First-principles data

When CH3Cl/IrAl(110) with mixed Al/Ir termination is calculated with rev-vdW-DF2, the minimum adsorbate–surface Cl–Ir distance is 2.56 Å, the max. C-H bond length (adsorbate) is 1.10 Å and the C–Cl bond length in the adsorbate is 1.81 Å.
We ran LAK on r²SCAN geometries on an In atom (neighbours O at 2.12, 2.23, 2.25, 2.25 and 2.32 Å; H at 1.78 Å; nearest metal Zn at 3.06 Å; 1.78 Å from the defect) at interstitial H (charge -1; as H on metal; nearest metals In at 1.8 Å, In at 2.0 Å, In at 2.8 Å, In at 3.0 Å and In at 3.4 Å) in amorphous oxide with a metal composition of In:Ga:Zn = 3:1:2 (remark: such values missed their lab check, which had only other elements; a learned potential made the glass; usually not the lowest form at this charge; includes a lasting rearrangement of the glass) and found that its ¹¹⁵In quadrupolar coupling constant C_Q is -281 MHz and its η_Q is 0.42.
We ran RPBE//r²SCAN+rVV10 on the etch step *Ni + *F → NiF(g) (the Ni is an adatom, and takes F from the terrace) on NiAl(110) with 1.1 F per nm² on its terrace (0.92 nm² cell) (remark: not checked against measurements; another form of the site takes a further ligand with no barrier) and found that its activation energy is 0.13 eV and its E_a,rev (from the adsorbed products) is -0.08 eV.
When Hf(NMe2)4 adsorbed on amorphous HfO2 with 6.7 F per nm² (coverage 0.84 per nm², intact) is calculated with r²SCAN+rVV10 (remark: one small patch, and a learned potential made the glass; the surface is metastable, as it has a lower form), the slab deformation energy is 0.65 eV, the E_def(adsorbate) is 1.23 eV, the adsorbate-slab interaction energy, excluding deformation energies is -4.77 eV and the change in nonlocal dispersion energy on adsorption is -1.02 eV.
When a pair of neutral K and Nb atoms in vacuum (zero of energy at infinitely separated atoms, lowest electronic state obtained) is calculated with scalar-relativistic CCSD(T) (remark: not checked against measurements; less sure, as one determinant describes the pair poorly), the interatomic potential at 2 Å is 2.361 eV, the interatomic potential at 2.2 Å is 1.033 eV, the interatomic potential at 2.4 Å is 0.275 eV and the interatomic potential at 2.6 Å is -0.332 eV.
We ran rev-vdW-DF2 on the step from cyclo[CH(O)CHCH2CH2CHCH]* and O* (initial state) to cyclo[CH(O)CHCH2CHCHCH]* and OH* (final state) on the Ir(111) facet (remark: not checked against measurements) and found that its ΔE_rxn (species adsorbed separately) is -0.45 eV.
We ran rev-vdW-DF2 with HSE06 band edges on the Bi(Si) defect in ordered Ge0.25Si0.75 [P-4m2, no. 115] (ordered alloy, Wyckoff position 2g with 2 Si and 2 Ge neighbors at an average distance of 2.38 Å, chemical potentials of the pure elements) (remark: not checked against measurements) and found that its defect formation energy at mid-gap is 1.38 eV and its stable charge state q at midgap E_F is 1 e.
We ran RPBE on the Al(i) defect in Al2La [Fd-3m, no. 227] (remark: not checked against measurements) and found that its effective defect formation energy in the stoichiometric compound at 300 °C is 2.84 eV.
When missing O atom with 2 H atoms added, near the boundary of amorphous HfO2 on amorphous InGaZnO4 (2.4 Å into the a-InGaZnO4 from interface 1) is calculated with HSE (remark: one site in one model; shallow levels aren't counted; the passivant doesn't stay bonded at the defect; includes a wider rearrangement of the stack), the stable defect charge from VBM to CBM of amorphous InGaZnO4 is 4 e.
When C on Si's site next to a vacancy of Si in 4H-SiC [P63mc] (4H polytype, charge -1, spin 3/2, on the hexagonal site of Si and the quasi-cubic site of Si, about Cs symmetry) is calculated with r²SCAN on HSE06 geometries, the combined contribution of all carbon atoms to the net spin magnetisation is 2.88 electrons and the combined contribution of all silicon atoms to the net spin magnetisation is 0.12 electrons.
We ran optB88-vdW//rev-vdW-DF2 on CHCHO/Pt(111) (remark: the same calculation in rev-vdW-DF2 missed its lab check) and found that its formation energy relative to CH4(g), H2O(g) and H2(g) is 2.46 eV.
We ran r²SCAN + SOC + Boltzmann transport with a constant mean free path on antiperovskite Y3AlC (structure optimized with r2SCAN) (remark: the same calculation in r2SCAN missed its lab check; its Fermi surface is small, so slight doping could change this greatly) and found that its single-band carrier concentration at 295 K from the absolute value of the mean R_H is 0.0447 ×10²² cm⁻³ and its Hall mobility per nm of mean free path at 295 K is 6.36 cm2/V·s.
When the gas-phase dissociative electron attachment e⁻ + SbMe → Sb + CH3⁻ is calculated with CCSD(T)//ωB97X-D3(BJ) (remark: not checked against measurements), the thermochemical onset at 0 K is 1.92 eV.
We ran transition-state theory with Eckart tunneling on r²SCAN-D4//ωB97X-D3(BJ) on the gas-phase reaction HF + Si(OH)3(Si(OH)3) → SiH(OH)3 + SiF(OH)3 (second reactant: a molecular model of an oxygen vacancy, which is an Si-Si bond; surface modeled: silica) (remark: not checked against measurements) and found that its base-10 logarithm of the limiting high-pressure rate constant k_∞ in cm³ molecule⁻¹ s⁻¹ at 100 °C is -24.4, its base-10 logarithm of the limiting high-pressure rate constant k_∞ in cm³ molecule⁻¹ s⁻¹ at 200 °C is -22.2, its base-10 logarithm of the limiting high-pressure rate constant k_∞ in cm³ molecule⁻¹ s⁻¹ at 300 °C is -20.7 and its base-10 logarithm of the limiting high-pressure rate constant k_∞ in cm³ molecule⁻¹ s⁻¹ at 400 °C is -19.6.
When an O atom (bonded to 3 In and 1 Ga; 3.89 Å from the defect) at interstitial H (charge -1; as a hydroxyl; nearest metals Ga at 2.7 Å, In at 2.7 Å, In at 2.8 Å, In at 2.9 Å and In at 3.1 Å) in amorphous oxide with a metal composition of In:Ga:Zn = 2:2:1 is calculated with r²SCAN (remark: such values missed their lab check; a learned potential made the glass; metals trap two of the electrons, and in HSE06 such forms are almost never as stable as charge +1), the NQCC C_Q for ¹⁷O is -2.72 MHz and the η_Q is 0.57.
When an ordered monolayer of the alkene C10H20 (Si-H* + R-CH=CH2 → Si-CH2CH2R*, R = octyl) on (111)-oriented silicon passivated with one hydrogen atom on each topmost atom (5.21 molecules/nm², 2 per cell) is calculated with r²SCAN+rVV10 on rev-vdW-DF2 geometries (remark: not checked against measurements), the SAM formation energy per molecule vs the unfunctionalized surface and gas-phase precursor (negative if exothermic) is -1.62 eV.
When the reaction TaNCl* → TaN* + Cl* on N-terminated ε-TaN(10-11) is calculated with optB88-vdW//rev-vdW-DF2 (remark: this method puts whole depositions too far uphill), the ΔE_rxn (species adsorbed separately) is 0.07 eV.
When the reaction Ru(EtCp)(dmpd)* + H* → Ru(EtCp)* + Hdmpd* on Ru(0001) (Hdmpd: 2,4-dimethyl-1,3-pentadiene, dmpd: 2,4-dimethylpentadienyl) is calculated with RPBE//rev-vdW-DF2 (remark: this method puts whole depositions too far uphill; an adsorbed state has a lower form, perhaps behind a barrier), the ΔE_rxn (species adsorbed separately) is -1.68 eV.
We ran DLPNO-CCSD(T)/CBS//B3LYP-D4 plus ωB97M-V/SMD solvation with no outer waters and a literature proton hydration energy on the aqueous ionization of [Pb(HO2)(H2O)4]⁺ to [Pb(HO2)(OH)(H2O)2] and H⁺ accompanied by H2O loss (ligand, in any protonation state: peroxide) (remark: the same calculation in ωB97M-V/SMD missed its lab check; the method's mean absolute error on like measurements is 4.4 log units) and found that its acid ionization constant (pK_a) at 25 °C is 7.0.
When the gas-phase reaction BH2(OMe) → BH2 + OMe is calculated with a collision-limit estimate on ωB97M-V//PBE0-D3(BJ) (remark: not checked against measurements), the log₁₀ of the upper-bound high-pressure-limit rate coefficient in s⁻¹ at 200 °C is -46.3, the log₁₀ of the upper-bound high-pressure-limit rate coefficient in s⁻¹ at 300 °C is -35.0 and the log₁₀ of the upper-bound high-pressure-limit rate coefficient in s⁻¹ at 400 °C is -27.0.
We ran r²SCAN+rVV10 on one Zr atom on free-standing pristine graphene (where it lands, in a periodic sheet of 72 atoms) and found that its vacuum level on the atom's side minus Fermi level is 3.60 eV.
We ran HISS + transition-state theory with a kT/h prefactor on oxygen vacancy near the a-HfO2/a-Al2O3 interface (5.5 Å into the amorphous HfO2 from interface 1, total charge +2, reaction: H in the O vacancy + H on a nearby anion → the vacancy + H2) (remark: one path at one site in one model; not checked against measurements) and found that its log10 of the backward rate constant in s⁻¹, including ZPE correction, at 125 °C is 9.5 and its log10 of the backward rate constant in s⁻¹, including ZPE correction, at 400 °C is 11.1.
We ran r²SCAN on the H(i) defect in zincblende ZnS [F-43m, no. 216] (at the energy minimum of the migration path) (remark: not checked against measurements) and found that its min eig(P_ij), elastic dipole tensor, q = -1, E_F − E_VBM = 0 (positive for expansion) is 0.2 eV, its intermediate principal component of the defect elastic dipole in charge state -1, Fermi energy at the valence-band maximum, positive for a defect that expands the host is 1.9 eV and its highest principal component of the elastic dipole tensor, P_max (charge state -1, Fermi level at the valence band maximum, positive for expansion of the host) is 3.0 eV.
When gaseous SiMe(OMe) (name: methoxo(methyl)silicon) is calculated with CCSD(T)//ωB97X-D3(BJ) (remark: not checked against measurements; more diffuse functions might bind the anion more; the ion is at best metastable), the adiabatic electron affinity E_ea is 0.09 eV and the first VDE of the corresponding monoanion is 0.25 eV.